[RPBE//rev-vdW-DF2] CH₃CH(CH₃)NCHCH* → CH₃C(CH₃)NCHCH* + H* on the Al-terminated NiAl(100) surface: ETS − EIS, with the adsorbed reactant as initial state = 1.11 eV